Simulation summary

Task: estimate the rev-vdW-DF2 result for the CH₂CHCH + O → CHCHCH + OH reaction with all species adsorbed on Mo(110) (remark: not checked against measurements).
Answer: energy change of the surface reaction, each species adsorbed on its own 0.68 eV

Task: estimate the transition-state theory on r2SCAN+rVV10 result for the etch step HCl(g) → Cl (on 1 Ti) + H (on 1 O) (HCl splitting its H-Cl bond, starting over Ti and O) on hydroxylated anatase TiO₂(001) with 4.7 terminal OH/nm² (1.28 nm² surface cell) (remark: not checked against measurements).
Answer: log10 r (r in s⁻¹ per free site) from the gas phase at 1 Torr, 25 °C 4.8, log10 r (r in s⁻¹ per free site) from the gas phase at 1 Torr, 250 °C 4.0, log10 r (r in s⁻¹ per free site) from the gas phase at 1 Torr, 600 °C 3.7, log10 of the rate coefficient in s⁻¹ for crossing the activation barrier from the adsorbed state, 25 °C 9.9, log10 of the rate coefficient in s⁻¹ for crossing the activation barrier from the adsorbed state, 250 °C 10.8 and log10 of the rate coefficient in s⁻¹ for crossing the activation barrier from the adsorbed state, 600 °C 11.3

Task: estimate the rev-vdW-DF2 on r2SCAN+rVV10 geometries result for the reaction Si-Si + HF → Si-F + H-Si of one molecule with one Si-Si bond in silicon-rich amorphous SiN:H containing 13 at.% hydrogen (modeled as Si₅₂N₅₆H₁₆) (lowest value found among bonds of this type) (remark: barely checked against measurements; the glass is a bond-switching model; probably about 0.2 eV too low, to judge by coupled cluster on molecules).
Answer: ΔE‡ (relative to the separated gas molecule and glass) 0.34 eV

Q: What does PBE0-D3(BJ)/SMD//B3LYP-D4 with 12 explicit outer waters give for the acid dissociation [Ti(C₆H₅O₇)(OH)(H₂O)₂] ⇌ [Ti(C₆H₅O₇)(OH)₂(H₂O)]⁻ + H⁺ in water (ligand, in any protonation state: citrate) (remark: the same calculation in ωB97M-V/SMD missed its lab check; the method's mean absolute error on like measurements is 2.2 log units)?
A: The acid dissociation constant (pKa) at 25 °C is 3.2.

Q: What does harmonic transition-state theory on RPBE//rev-vdW-DF2 give for the reaction RhCl(PF3)2* + AlCl2* → Rh(PF3)2* + AlCl3* on Al/Rh-terminated RhAl(110)?
A: The lg(k_rev/s⁻¹) at 300 °C, site-normalised, unit coverages is 5.8.

Task: estimate the r2SCAN result for Hᵢ-P_Si in 4H-silicon carbide (#186) (hexagonal Si site, spin moment 0 μB in charge state +2 and 1 μB in charge state +1, metastable in charge state +2) (remark: one charge is never the lowest (negative U); the pair isn't bound at some charges; from an extrapolated curve; such values missed their lab check).
Answer: reorganisation energy λ for q = +1, starting at the q = +2 equilibrium geometry 1.62 eV

Q: What does transition-state theory on optB88-vdW//r2SCAN+rVV10 give for the reaction O-H* + Ru(tmm)(CO)3 → O-Ru(CO)3(tmm·H)* (Ru(tmm)(CO)3 = tricarbonyl(trimethylenemethane)ruthenium) at a full inhibitor layer of butyltrihydroxysilane (bound by Si(nBu)(OH)3 + H* → SiC4H11O2* + H2O; 2.8 per nm²) on a-SiO₂ with an OH site density of 4.1 sites/nm² (1.45 nm² slab cell, gas phase at 10 Pa) (remark: not checked against measurements; from a constrained structure, not a true saddle; one patch of a glass that a learned potential made; the product can fall back, so it assumes a further step that takes 1 s; the slab has a lower form; the true top may be higher; with estimated vibrations)?
A: The log10 of the net turnover frequency in s⁻¹ at 150 °C, neglecting competing reactions is -10.3, the log10 of the net turnover frequency in s⁻¹ at 250 °C, neglecting competing reactions is -11.1 and the log10 of the net turnover frequency in s⁻¹ at 350 °C, neglecting competing reactions is -11.6.

Task: estimate the a mean-field microkinetic model on optB88-vdW//rev-vdW-DF2 (worse than guessing on published processes) result for thermal ALD of IrSi on Si-terminated IrSi(011) (axes b < a < c) from Ir(acac)3, then SiCl4, then H2 (doses: 10 Pa for 2 s then 100 Pa for 10 s then 100 Pa for 10 s, with 5 s purges, acac: acetylacetonate) (remark: this model missed its lab check; growth from the precursor alone may be false; the model has no sink for the precursor's carbon, so any that stays limits growth; no growth of IrSi, with solid SiO2 favoured; that may be false, as this functional puts deposition too far uphill).
Answer: net growth per cycle (GPC) of Ir at 100 °C 0.00 atoms/nm² and net growth per cycle (GPC) of Si at 100 °C 0.00 atoms/nm²